C54 titanium disilicide, (001) face, slab thickness = 10.7 Å by PET-MAD-S 1.6 (machine-learned potential) → surface energy 1.95 J/m²
BaAl4 (I4/mmm, No. 139), (100) face, slab thickness = 4.5 Å by MACE-MPA-0 (machine-learned potential) → surface energy 0.74 J/m²
TaMnGe4 (C2/m, No. 12), (100) face, slab thickness = 12.4 Å by PBEsol → surface energy 1.19 J/m²
Pb2SSe (Pmn21), (100) surface, 6.4 Å film by LDA (remark: doubtful: it includes the strain energy of another functional's geometry) → surface energy 0.59 J/m²
Li2MgSnGe2 (R3m, No. 160), (11-20) face, slab thickness = 4.5 Å by PET-MAD-S 1.6 (machine-learned potential) → surface energy 0.62 J/m²
GeBi2Se2Te2 (R-3m, No. 166), (10-11) face, slab thickness = 7.1 Å by r²SCAN (remark: doubtful: it includes the strain energy of another functional's geometry) → surface energy 0.18 J/m²
TaNbW2Mo2 (Amm2, No. 38), (010) face, slab thickness = 6.8 Å by PBEsol → surface energy 3.18 J/m²
Zn5S3Se2 (C2), (100) surface, 8.6 Å film by PET-OMat-S (machine-learned potential) → surface energy 0.72 J/m²
TaNbO5 (P21/m, No. 11), (010) face, slab thickness = 9.6 Å by PBEsol → surface energy 0.80 J/m²
β-Sn-type indium antimonide, (100) face, slab thickness = 11.6 Å by PBEsol → surface energy 0.46 J/m²
α-cristobalite silica, (001) face, slab thickness = 5.3 Å by PBEsol → surface energy 2.05 J/m²; vs measured: SiO2 (amorphous, fused silica): mean surface energy = 0.3 J/m² (approximate, solid-vapour)
B20 nickel monosilicide (P213, No. 198), (001) face, slab thickness = 4.5 Å by PBEsol → surface energy 1.20 J/m²
C11b molybdenum disilicide, (001) face, slab thickness = 11.7 Å by PET-OMat-S (machine-learned potential) → surface energy 2.12 J/m²
Al2NP (P3m1, No. 156), (11-20) face, slab thickness = 6.9 Å by r²SCAN → surface energy 0.46 J/m²
MgHfN2 (I-42d, No. 122), (110) face, slab thickness = 5.1 Å by PET-OMat-S (machine-learned potential) → surface energy 1.76 J/m²
SnSiO4 (C2221, No. 20), (110) face, slab thickness = 15.3 Å by PBEsol → surface energy 0.51 J/m²